With PET-OMAD-S (machine-learned potential), we obtain for Al₄TaTi [Amm2, no. 38] (under biaxial strain of -2% in the (010) plane) a volume of 15.3 Å³ per atom.

Calculations on SnGeS₄ [P2/m, no. 10] with PBE+D3(BJ) (remark: doubtful) yield a hole mass (harmonic mean over directions) of 0.789 m_e.

With optB88-vdW, we obtain for CoRh₇Ru₆ [P3m1, no. 156] (remark: doubtful: it includes the strain energy of another functional's geometry) a formation energy of 0.03 eV per atom.

Calculations on Mg₂CaSb₂ [P3̄m1, no. 164] (under biaxial strain of +2.4% in the (101̄0) plane) with DFT-PBEsol (remark: without LO-TO splitting) yield a highest zone-center phonon of 237 cm⁻¹.